Simulation summary

| formula | symmetry | system | theory | a-axis lattice thermal conductivity of a single 100 nm grain [W/m-K] | lattice thermal conductivity along the b axis within a single 100 nm grain [W/m-K] | phonon thermal conductivity in the c direction inside one 100 nm grain [W/m-K] |
|---|---|---|---|---|---|---|
| diniobium trioxide (Nb2O3) | R-3 | absolute temperature 600 K | r2SCAN | 3.6 | 3.6 | 4.1 |
| SrCaMgAs2 | Cmc2_1 | absolute temperature 300 K | r2SCAN+rVV10 | 2.6 | 1.6 | 2.0 |
| TiV2O6 | Cm | absolute temperature 300 K | r2SCAN+U | 3.7 | 6.7 | 5.4 |
| Cu2Te2O5Br2 | P-4 | absolute temperature 600 K | r2SCAN | 0.49 | 0.49 | 0.73 |